Calculated properties

Compound	System	Functional	Remark	Result
amorphous SiO2 surface bearing 4.1 OH groups per nm²	reaction O-H* + Ru(tmm)(CO)3 → O-Ru(CO)3(tmm·H)* (Ru(tmm)(CO)3 = tricarbonyl(trimethylenemethane)ruthenium) at a full inhibitor layer of tris(dimethylamino)(methyl)silane (bound by SiMe(NMe2)3 + H* → SiC5H15N2* + C2H7N; 1.4 per nm²), less one molecule per cell,, in-plane cell area 1.45 nm²	optB88-vdW//r2SCAN+rVV10	not checked against measurements; one patch of a glass that a learned potential made; the slab has a lower form	transition-state energy referenced to the reactants at infinite separation 0.04 eV; ETS − EIS, with the adsorbed state as initial state (IS) 1.02 eV; ΔETS, inhibited minus uninhibited surface, each at its best site 0.14 eV; reaction energy from the separated reactants to the adsorbed products -1.49 eV
gaseous CF3COMe⁺	doublet, cation of: 1,1,1-trifluoroacetone	ωB97X-D3(BJ)	-	Hirshfeld partial charge on the CH3 unit 0.32 e; minimum q_Hirshfeld over C atoms not bonded to H 0.24 e; highest Hirshfeld charge among C atoms not bonded to H 0.32 e; O Hirshfeld charge 0.03 e; Hirshfeld charge per F atom 0.03 e; integrated spin density on the CH3 fragment (Hirshfeld partitioning) 0.09
gas-phase reaction Rh(acac)3 → Rh(acac)2 + acac	acac: acetylacetonato	a collision-limit estimate on r2SCAN-D4//PBE0-D3(BJ)	not checked against measurements	upper bound on log10(k∞/s⁻¹) at 200 °C -11.9; upper bound on log10(k∞/s⁻¹) at 300 °C -5.9; upper bound on log10(k∞/s⁻¹) at 400 °C -1.7
low-density a-InGaZnO4 model with ρ = 4.75 g·cm⁻³	In atom (neighbours O at 2.13, 2.14, 2.14, 2.23 and 2.29 Å; H at 1.90 Å; nearest metal Zn at 2.99 Å; 1.9 Å from the defect) at interstitial H (charge -1; as H on metal; nearest metals In at 1.9 Å, In at 1.9 Å, Ga at 3.2 Å, Ga at 3.2 Å and Zn at 3.3 Å)	r²SCAN	not checked against measurements; a learned potential made the glass; usually not the lowest form at this charge; includes a lasting rearrangement of the glass; without the cell's charged background, about 0.2 eV higher per unit of positive charge; with the core hole its sign may differ	initial-state In 1s core-level shift (CLS) from the mean In binding energy in the defect-free film -0.16 eV; initial-state contribution to the In 1s binding energy shift, referenced to the same atom with no defect present -0.12 eV
non-crystalline In–Ga–Zn oxide with [In]:[Ga]:[Zn] = 1:1:2	Zn atom (bonded to 4 O; 3.95 Å from the defect) at interstitial H (charge +1; as a hydroxyl; nearest metals Zn at 2.3 Å, In at 2.6 Å, In at 2.8 Å, Ga at 2.8 Å and Zn at 3.3 Å)	r²SCAN	such values missed their lab check; a learned potential made the glass	zinc-67 quadrupolar coupling C_Q 20.7 MHz; η (EFG) 0.59
β-Si3N4(0001) with 6.0 NH2 and 6.0 NH per nm²	band of the Si-N stretch of NH2 bonded to Si (mixed with the bend of CH bonded to two C and Hf; motion of the slab's own bonds; one mode per cell) at the reacting site after the step N-H* + Hf(MeCp)2Me(OMe) → N-Hf(MeCp)2(OMe)* + CH4, 1.5 nm² cell	rev-vdW-DF2	such values missed their lab check in r2SCAN+rVV10; the product may have lower forms	wave number (harmonic) 810 cm-1
bare tungsten(110)	reaction Hf(MeCp)2Me(OMe) → C14H19HfO* + H* (by C-H scission; Hf(MeCp)2Me(OMe) = methoxo(methyl)bis(methylcyclopentadienyl)hafnium) at a full inhibitor layer of aniline (bound by aniline → C6H6N* + ½ H2; 2.0 per nm²), in-plane cell area 1.48 nm²	r2SCAN+rVV10	-	Bader partial charge on the reacting W atom in the transition-state structure 0.34 e; Bader partial charge on the reacting C atom in the transition-state structure -0.79 e; Bader partial charge on the reacting H atom in the transition-state structure -0.17 e
atomic S on the Ru(0001) surface	1.7 S atoms/nm², most stable site	rev-vdW-DF2	-	largest shift in a host atom's position 0.08 Å; strain energy in the host matrix 0.13 eV